First-principles data

Task: estimate the DFT (r2SCAN) result for a dilute Bi impurity in hexagonal titanium diboride (remark: it replaces Ti; with a chemical potential of -3.35 eV for the replaced atom).
Answer: enthalpy of dissolution of the solute from its elemental form 7.62 eV

Task: estimate the DFT (r2SCAN) result for the Ba2VN3 (021) surface (Cmce) (top layer Ba, then N, Ba, N, V, N and BaN2, from the bulk band edges).
Answer: CBM depth below vacuum 0.4 eV

Task: estimate the DFT (r2SCAN) result for interstitial Cl diffusion in rock-salt magnesia (q=-1) (remark: this method missed its lab check).
Answer: activation energy for 3D migration 1.01 eV

Task: estimate the r2SCAN+rVV10 result for the Bi3O2S3 (116) surface (I4/mmm) (top layer Bi2S, then Bi, from the bulk band edges).
Answer: ionization energy 4.6 eV

Q: What does DFT (r2SCAN) give for a neutral vacancy on the Sr sublattice in Sr2Ru7O18 (P-1) (Sr-rich)?
A: The E_f is 8.0 eV.

Task: estimate the r2SCAN+rVV10 result for the BaMn2Bi2 (101) surface (I4/mmm) (top layer Bi, then Mn).
Answer: surface formation energy 0.8 J m-2

Task: estimate the DFT (r2SCAN) result for the NiPtSi2 (001) surface (P21/m) (top layer Si, then Pt).
Answer: tensile surface stress τ averaged over in-plane directions 1.7 N/m

Task: estimate the r2SCAN with HSE06 band edges result for a Ni atom occupying a Sr lattice site in orthorhombic distrontium silicide (site 4c at 0.15 0.25 0.58) (remark: further charges may be stable).
Answer: N_unpaired (q = 0) 2 and N_unpaired (q = -1) 1

Task: estimate the DD-RSH-CAM result for O vacancy in Bi6TeO12 (R-3) (site 18f at 0.04 0.2 0.39) (remark: further charges may be stable).
Answer: (2+/0) CTL above the VBM 2.42 eV and (2+/0) CTL below the CBM 1.72 eV

Task: estimate the DFT (r2SCAN) result for the Ca5Pd2 (001) surface (C2/c) (top layer CaPd, then Ca).
Answer: work function 2.9 eV

Q: What does r2SCAN with HSE06 band edges give for a B atom occupying a C lattice site in T2-MgAl2C2?
A: The ZPL energy for electron capture by the 0 charge state is 1.84 eV, the reorganization energy for electron capture by the q = 0 defect is 0.39 eV, the average phonon energy for electron capture in charge state 0 is 65 meV, the Huang–Rhys factor (lower bound) for electron capture in the 0 charge state is 6.0, the classical NMP barrier (e⁻ capture, initial charge state 0) is 1.37 eV and the peak photon energy emitted if electron capture by the 0 charge state is radiative is 1.45 eV.

Task: estimate the hybrid DFT (HSE06) result for a Mg atom occupying a La lattice site in La2ZnPdO6 (P21/c).
Answer: (1+/1-) CTL above the VBM 0.39 eV and (1+/1-) CTL below the CBM 2.55 eV

Q: What does r2SCAN+rVV10 with HSE06 band edges give for an Ag-on-Mg antisite defect in AgMg2AlTe4 (I-42m) (in the growth that favours it most) (remark: further charges may be stable)?
A: The formation energy ΔEf with the Fermi level at the center of the bandgap is 0.05 eV.

Task: estimate the DFT (r2SCAN) result for a self-trapped hole polaron in moskvinite-(Y) (KNa2YSi6O15).
Answer: energy gain of the trapped state over the delocalized state 1.08 eV, energy level above the valence band maximum 2.73 eV, lattice deformation energy 1.65 eV and hopping energy barrier E_hop 0.48 eV

Q: What does DFT (r2SCAN) give for the cubic Laves phase NbBe2 (110) surface (top layer Be, then NbBe and, on the other side, top layer NbBe, then Be)?
A: The surface energy γ̄ (mean of top and bottom surfaces) is 2.72 J m-2 and the mean tensile surface stress τ (in-plane average) is 2.4 N/m.

Task: estimate the DD-RSH-CAM result for interstitial H in AlWO4 (C2/m) (remark: further charges may be stable).
Answer: (1+/0) CTL above the VBM 2.21 eV and (1+/0) CTL below the CBM 0.76 eV

Q: What does r2SCAN+rVV10 give for the Cs2KTbCl6 (110) surface (Fm-3m) (top layer 2 Cl, then Cs2KTbCl2, from the bulk band edges) (remark: 4f levels left out)?
A: The ionization energy is 7.3 eV.

Task: estimate the DD-RSH-CAM result for O vacancy in Al2Si2O7 (C2/m) (site 2c at 0 0 0.5) (remark: further charges may be stable; The perfect crystal gains by a distortion that a defect or a carrier set off in another calculation, so it is probably unstable at 0 K, and these numbers are for the undistorted form).
Answer: (2+/0) CTL above the VBM 5.62 eV and (2+/0) CTL below the CBM 3.90 eV

Q: What does r2SCAN+rVV10 with HSE06 band edges give for a vacancy on the K sublattice in KF·2H2O (Pmc21) (remark: further charges may be stable)?
A: The N_unpaired (q = 0) is 1 and the N_unpaired (q = -1) is 0.00.

Q: What does r2SCAN+rVV10 give for the (100) surface of GaBr2 (Pnna) (ending in Ga over half a plane of Br and 2 Br)?
A: The surface relaxation Δz of the outer Ga atoms (relative to the slab center, outward positive) is -0.23 Å.

Q: What does r2SCAN with HSE06 band edges give for F on O's site in Sr2In2O5 (C2/m) (site 2a at 0 0 0)?
A: The (1+/0) CTL above the VBM is 3.01 eV and the (1+/0) CTL below the CBM is 0.02 eV.

Task: estimate the r2SCAN+rVV10 result for SbSe2 (P-3m1).
Answer: exfoliation energy per unit area 21.0 meV/Å², E_exf 90 meV/atom, exfoliation energy relative to a lower-energy bulk stacking 24.0 meV/Å², N(EF) of the monolayer 0.80 per eV per atom and monolayer WF 5.40 eV

Task: estimate the hybrid DFT (HSE06) result for the Ca10(PO4)6Te (10-11) surface (P-3) (top layer O (out of CaO2), then Ca (out of CaO), O (out of CaO), O, PO, CaO (out of CaO2) and PO2, from the bulk band edges).
Answer: CBM depth below vacuum 1.3 eV

Q: What does DFT (r2SCAN) give for a (021) slab of MgNi2O3(O2) (Cmcm) (top layer a half-occupied layer of Ni, then a half-occupied layer of Mg, a half-occupied layer of O, a half-occupied layer of O, a half-occupied layer of O, a half-occupied layer of O, a half-occupied layer of Mg, a half-occupied layer of Ni and O)?
A: The surface formation energy is 0.6 J m-2.

Task: estimate the DFT (r2SCAN) result for the YMg5Rh6 (100) surface (Cmmm) (top layer YMg5Rh6, then YMg5Rh6).
Answer: work function 4.1 eV

Task: estimate the DFT (r2SCAN) result for a dilute Mn impurity in CaAg2Ge2 (I4/mmm) (remark: it replaces Ag).
Answer: solution energy E_sol at solute saturation 0.04 eV, volume change of the host lattice -2.7 Å³ per solute atom and impurity magnetic moment 3.9 μ_B

Q: What does r2SCAN with HSE06 band edges give for an O atom occupying a N lattice site in chalcopyrite Ga0.5Al0.5N (in the growth that favours it most) (remark: further charges may be stable)?
A: The defect formation energy of the +1 charge state for EF at the valence band edge is -1.84 eV and the defect formation energy of the -1 charge state for EF at the valence band edge is 6.60 eV.

Task: estimate the DD-RSH-CAM result for a vacancy on the Se sublattice in Mg2HgSe3 (Cc) (site 4a at 0.37 0.09 0.12).
Answer: (2+/0) CTL above the VBM 1.75 eV, (2+/0) CTL below the CBM 1.08 eV, (0/2-) CTL above the VBM 2.63 eV and (0/2-) CTL below the CBM 0.20 eV

Q: What does DFT (r2SCAN) give for the lanthanum pentaphosphide (001) surface (P21/m) (top layer La, then 2 P, from the bulk band edges)?
A: The CBM depth below vacuum is 3.2 eV.

Q: What does r2SCAN+rVV10 with HSE06 band edges give for an Yb atom occupying a W lattice site in ordered W0.5Mo0.5S2 (P-3m1) (remark: further charges may be stable)?
A: The ZPL position for hole capture by a center of charge -2 is 0.83 eV, the Franck–Condon relaxation energy on hole trapping by the -2 charge state is 0.02 eV, the photoluminescence peak energy for radiative recombination of a valence-band hole with the defect in charge state -2 is 0.81 eV and the free-to-bound emission linewidth at 300 K (hole capture in charge state -2) is 0.08 eV.

Q: What does r2SCAN with HSE06 band edges give for a Li atom occupying a Ca lattice site in CaY2O4 (Cmcm)?
A: The emission bandwidth at 300 K for electron capture by a center of charge 0 is 0.68 eV.

Q: What does hybrid DFT (HSE06) give for a Ge atom occupying a Sb lattice site in half-Heusler ZrRhSb?
A: The (0/1-) CTL above the VBM is 0.03 eV and the (0/1-) CTL below the CBM is 1.51 eV.